First-principles data

| crystal | space group | system | theory | remark | result |
|---|---|---|---|---|---|
| α-cristobalite SiO2(101) with single silanols (one OH per surface Si) at 4.9 per nm² | - | reaction O-Co(iPr-amd)* + H2O → O-Co(OH)* + HiPr-amd (co-reactant's ligand exchange; following O-H* + Co(iPr-amd)2 → O-Co(iPr-amd)* + HiPr-amd; the grafted Co is bonded to one O and one OH of the surface; iPr-amd = N,N'-diisopropylacetamidinato), surface cell area 1.63 nm² | r2SCAN+rVV10 | not checked against measurements; the reference surface isn't in its lowest form; the reference surface relaxed to a lower form | binding energy before reaction (negative if bound) -0.84 eV; energy change on going from the separated reactants to the separated products 0.95 eV; reaction energy at the most stable site found, from separated reactants to separated products 0.54 eV; E(adsorbed products) − E(separated reactants), before desorption -0.94 eV; E_des (product) 1.89 eV |
| MoF6* → MoF5* + F* on Mo(110) precovered with 3.6 CH3/nm² | - | 1.12 nm² surface supercell | optB88-vdW//rev-vdW-DF2 | the same calculation in rev-vdW-DF2 missed its lab check on clean surfaces' barriers; the saddle is mainly another motion than the bond's breaking; the clean surface's value is doubtful; further bonds break past the saddle | TS energy shift, covered minus clean surface, gas-referenced -0.27 eV |
| O vacancy near the interface of monoclinic HfO2 with its (001) face on amorphous SiO2 | - | 0.5 Å into the monoclinic HfO2 from interface 2, total charge 0, reaction: the O vacancy + H2 → 2 H on its cations | RPBE | one path at one site in one model; not checked against measurements | apparent reaction barrier measured from the isolated neutral site and gaseous H2 1.68 eV; final-state energy relative to the isolated neutral site and gas-phase H2 -0.55 eV |
| (Sc, V):HfO2, antipolar orthorhombic Pbca, Sc/(all cations) = 3.12%, V/(all cations) = 3.12% | - | zero pressure, one Hf30ScVO64 SQS | DFT (LDA) | not checked against measurements | shortest cell edge in the pseudocubic setting 4.935 Å; bpc (apc ≤ bpc ≤ cpc) 4.992 Å; largest pseudocubic lattice parameter 5.165 Å |
| HCO on the (211) surface of rhodium precovered with 9.4 CO species per nm² | - | 1.07 nm² surface supercell | rev-vdW-DF2 | - | adsorbate net charge from Bader charge analysis -0.30 e; adsorption-induced work function change 0.06 eV; top harmonic vibrational frequency of the adsorbed species 2932 cm^-1 |
| TS1 for aqueous acid hydrolysis of the Si-N bond in the silicon nitride cluster SiF3-NHSi(OH)3 with H3O⁺ | - | 3 further explicit waters, etchant at 1 mol/L, associative path; at this point: Si-O forms | ωB97M-V/SMD//B3LYP-D4 | - | Wiberg bond index of the Si–N bond to the leaving group 0.80; IAO net charge q(Si) of the central atom 2.02 e; intrinsic atomic orbital (IAO) charge of the departing nitrogen -1.22 e; bond order (Wiberg) of the nascent Si–O bond 0.24 |
| wurtzite AlN | P63mc | Ga on Al's site next to interstitial N, charge +2, spin 1/2, about C1 symmetry, nucleus: N with 4 Al at 1.83 to 1.90 Å, 3.7 Å from the atom with the most spin | r2SCAN on HSE06 geometries | in a test radical the isotropic part was over 25% off the all-electron value | isotropic hyperfine parameter A_iso of ¹⁴N 5.53 MHz; nitrogen-14 anisotropic hyperfine parameter (A∥ − a)/2 1.69 MHz |
| ordered Mg0.125Zn0.875Se | F-43m | Ta_Zn center, atomically ordered alloy, substitution at the 4b Wyckoff site, 4 neighbouring Se atoms, average site–Se distance 2.47 Å | hybrid DFT (HSE06) | - | ZPL (e⁻ capture at q = +2) 1.59 eV; lattice reorganization energy λ (e⁻ capture, initial q = +2) 0.29 eV; mean phonon energy ħω for electron capture at q = +2 24 meV; lower bound on the electron–phonon coupling strength (Huang–Rhys S) for electron capture at defect charge +2 12.0; classical barrier for nonradiative electron capture in the +2 charge state 1.44 eV; peak photon energy emitted if electron capture by the +2 charge state is radiative 1.30 eV |
| decomposition of chemisorbed or physisorbed CNH2 to surface-bound CNH and H on Al/Ru-terminated RuAl(110) | - | - | rev-vdW-DF2 | not checked against measurements | reaction energy relative to isolated adsorbed species, without coadsorbate interactions 0.07 eV |
| 5-coordinated surface site of CrF3 (01-12) | - | reaction CrCl2* + F* + SiCl4(g) → CrCl3* + SiFCl3(g) at a top Cr atom (originally bonded to 5 F), surface unit cell of 1.27 nm² | rev-vdW-DF2//r2SCAN+rVV10 | not checked against measurements; a state may be metastable; its electronic state is in doubt | reaction energy of ligand uptake 0.05 eV |
| SiClF3 adsorbed on Co/Si-terminated CoSi2(110) | - | - | optB88-vdW//rev-vdW-DF2 | the same calculation in rev-vdW-DF2 missed its lab check | energy of adsorption (negative = exothermic) -0.37 eV; formation energy ΔEf with respect to gaseous HF, SiH4, HCl and H2 -5.19 eV |
| In-Ga-Zn oxide (amorphous, 2:3:1 metal atomic ratio) | - | O atom (bonded to 3 Ga at 1.87 to 1.92 Å), non-defective cell, melt-quench realization 8 | r2SCAN with semicore states | such values missed their lab check; a learned potential made the glass | ¹⁷O quadrupole coupling constant (C_Q) 5.56 MHz |